Computed values

Be3B2O6 in No. 136 by MACE-MPA-0 (machine-learned potential) → shear modulus (Hill average) 108.4 GPa, Young's modulus (Hill average) 274.2 GPa, highest zone-centre vibration of the computed cell 1188 cm⁻¹, Poisson's ratio (Hill average) 0.264, longitudinal speed of sound in a polycrystal 10.44 km/s, transverse speed of sound in a polycrystal 5.906 km/s
Ge5C3 in No. 215 by LDA → shear modulus (Hill average) 98.87 GPa, Young's modulus (Hill average) 241.8 GPa, highest zone-centre vibration of the computed cell 619.6 cm⁻¹, energy of mixing from C and Ge in the Fd-3m structure 611.0 meV/atom, Poisson's ratio (Hill average) 0.223, Vickers hardness (empirical estimate) 14.93 GPa
ordered Al0.5Ga0.5P0.25As0.5Sb0.25 in No. 8 by MACE-MPA-0 (machine-learned potential) → shear modulus (Hill average) 31.87 GPa, Young's modulus (Hill average) 82.56 GPa, highest zone-centre vibration of the computed cell 369.0 cm⁻¹, energy of mixing from Ga4PAs2Sb and Al4PAs2Sb in the Cm structure 7.914 meV/atom
Sc4InN5 in I4/mmm by PET-OMat-S (machine-learned potential) → shear modulus (Hill average) 129.3 GPa, Young's modulus (Hill average) 314.4 GPa, elastic constant C11 382.6 GPa, elastic constant C12 69.32 GPa, elastic constant C13 110.8 GPa, elastic constant C33 313.4 GPa
MoGeSi in No. 107 by PET-MAD-S 1.6 (machine-learned potential) → shear modulus (Hill average) 163.2 GPa, Young's modulus (Hill average) 374.1 GPa, elastic constant C11 349.1 GPa, elastic constant C12 99.28 GPa, elastic constant C13 70.54 GPa, elastic constant C33 407.0 GPa
TiCo6Si3Ge3 in No. 156 by PET-OMat-S (machine-learned potential) → shear modulus (Hill average) 112.5 GPa, Young's modulus (Hill average) 280.6 GPa, highest zone-centre vibration of the computed cell 429.6 cm⁻¹, energy of mixing from TiCo6Ge6 and TiCo6Si6 in the P6/mmm structure 15.87 meV/atom, Poisson's ratio (Hill average) 0.247, longitudinal speed of sound in a polycrystal 6.789 km/s
Ta6AuSb in No. 200 by SevenNet-0 (machine-learned potential) (remark: doubtful: the cell is unstable against strain in DFT) → shear modulus (Hill average) 62.51 GPa, Young's modulus (Hill average) 171.2 GPa, Poisson's ratio (Hill average) 0.369, longitudinal speed of sound in a polycrystal 4.371 km/s, transverse speed of sound in a polycrystal 1.992 km/s, elastic Debye temperature 252.7 K
Mn3Cu3Sn2 in No. 38 by MACE-MPA-0 (machine-learned potential) → shear modulus (Hill average) 38.47 GPa, Young's modulus (Hill average) 98.48 GPa, Poisson's ratio (Hill average) 0.280, longitudinal speed of sound in a polycrystal 3.905 km/s, transverse speed of sound in a polycrystal 2.158 km/s, elastic Debye temperature 290.9 K
MnFe2Co in P4mm by MEAM (force field) → shear modulus (Hill average) 64.42 GPa, Young's modulus (Hill average) 172.4 GPa, elastic constant C11 207.4 GPa, elastic constant C12 167.5 GPa, elastic constant C13 152.3 GPa, elastic constant C33 241.3 GPa
TiNiGeSi in Pmn21 by MACE-MPA-0 (machine-learned potential) → shear modulus (Hill average) 49.09 GPa, Young's modulus (Hill average) 132.9 GPa, Poisson's ratio (Hill average) 0.353, longitudinal speed of sound in a polycrystal 5.860 km/s, transverse speed of sound in a polycrystal 2.791 km/s, elastic Debye temperature 391.0 K
La4Mn2FeCoSn4 in No. 121 by MACE-MPA-0 (machine-learned potential) → shear modulus (Hill average) 21.37 GPa, Young's modulus (Hill average) 56.32 GPa, highest zone-centre vibration of the computed cell 176.4 cm⁻¹
Hf4Ti4C5 in No. 12 by SevenNet-l3i5 (machine-learned potential) → shear modulus (Hill average) 79.53 GPa, Young's modulus (Hill average) 205.7 GPa, highest zone-centre vibration of the computed cell 715.9 cm⁻¹, energy of mixing from Hf8C5 and Ti8C5 in the R-3m structure 44.18 meV/atom, Poisson's ratio (Hill average) 0.293, longitudinal speed of sound in a polycrystal 5.556 km/s
PbSiGe2 in No. 160 by MACE-MPA-0 (machine-learned potential) → shear modulus (Hill average) 19.12 GPa, Young's modulus (Hill average) 50.55 GPa, elastic constant C11 70.99 GPa, elastic constant C12 31.55 GPa, elastic constant C13 33.94 GPa, elastic constant C33 87.22 GPa
Sc2Al3GaN6 in Cm by PET-OMAD-S (machine-learned potential) → shear modulus (Hill average) 151.3 GPa, Young's modulus (Hill average) 369.1 GPa, highest zone-centre vibration of the computed cell 740.5 cm⁻¹, energy of mixing from Sc5GaN6 and Al5GaN6 in the C2/m structure 82.68 meV/atom, Poisson's ratio (Hill average) 0.220, longitudinal speed of sound in a polycrystal 9.442 km/s
Hf2Ti2CN3 in No. 166 by PET-MAD-S 1.6 (machine-learned potential) → shear modulus (Hill average) 145.3 GPa, Young's modulus (Hill average) 357.5 GPa, elastic constant C11 399.1 GPa, elastic constant C12 105.6 GPa, elastic constant C13 151.1 GPa, elastic constant C33 372.5 GPa
ilmenite-type LiNbO3 in No. 148 by GGA-PBE → shear modulus (Hill average) 34.03 GPa, Young's modulus (Hill average) 89.72 GPa, elastic constant C11 206.6 GPa, elastic constant C12 99.87 GPa, elastic constant C13 16.93 GPa, elastic constant C33 119.6 GPa [experimental value: LiNbO3 (R3c): Young's modulus 170 GPa; LiNbO3 (trigonal, R3c): shear modulus 66.86 GPa (single crystal, 298 K, Hill average of single-crystal constants, adiabatic, ultrasonic pulse)]